Calculated properties

With GGA-PBEsol, we obtain for Sr₄SbTe₂Cl [I4/mmm] (remark: doubtful) a mean high-frequency relative permittivity of 6.737 and a mean long-wavelength refractive index of 2.596.

With MS-PBEl, we obtain for the (010) surface of HfAu5 [Cmmm] (12.0 Å film) a work function Φ of 4.93 eV.